Simulation summary

formula, symmetry, case, theory, remark, result, measured
In4SnSe8, R3m, -, r²SCAN+rVV10, -, ΔHf -0.6 eV/atom, -
Ag2BeGeS4, I-4, -, "PBEsol, with the gap widened to HSE06's", -, high-frequency dielectric constant with the band gap corrected to the HSE06 value 6.2; static dielectric constant with the band gap corrected to the HSE06 value 9.0, -
1T-zirconium(IV) sulfide, -, -, Boltzmann equation in r²SCAN+D4, -, "fractional contribution of intermode tunnelling to κph at T = 300 K from the phonon Boltzmann equation in r2SCAN 0.88 %; direction-averaged lattice contribution to the thermal conductivity at 300 K from Boltzmann transport theory at the r2SCAN level 12.09 W m⁻¹ K⁻¹; r2SCAN+vdW average phonon linewidth-to-frequency ratio at 300 K 4.1 %; lattice thermal conductivity along the least conductive direction at 300 K (BTE, r2SCAN) 2.57 W m⁻¹ K⁻¹; lattice thermal conductivity anisotropy κ_max/κ_min at 300 K (dispersion-corrected r2SCAN) 6.56", thermal conductivity = 2.22 W/(m K)
Cu2AlSe3, Cc, -, Boltzmann equation in r²SCAN, -, mean relative spectral width of the phonon modes at 300 K from Boltzmann transport theory at the r²SCAN level 1.41 %, -
Na2HgSnSe4, I-4, "wavelength: 470, thickness: 500, diameter: 20, bias: 1.2, gap: HSE06, bands: semilocal, electron mobility: 150", "a photodiode's simulation (drift-diffusion from r²SCAN+rVV10 and HSE06, with an input set by hand)", with an input set by hand, QE (λ = 470 nm) 98 %; photocurrent density at saturation 4376.1 A/cm², -
KMgBi, P4/nmm, -, r²SCAN, -, "lattice contribution to the thermal conductivity at 300 K, maximized over direction (Boltzmann equation, r2SCAN functional) 3.70 W m⁻¹ K⁻¹", -
Na5TaO5, C2/c, -, r²SCAN, -, theoretical band gap 3.1 eV, -
Sr6ZrO8, Fm-3m, -, r²SCAN, -, ΔHf -3.2 eV/atom, -